{"compound": "SrAgI5Br", "space_group": "P1, #1", "method": "rev-vdW-DF2", "remark": "doubtful: it includes the strain energy of another functional's geometry", "energy of mixing from SrAgBr6 and SrAgI6 in the P-1 structure [meV/atom]": 9.924}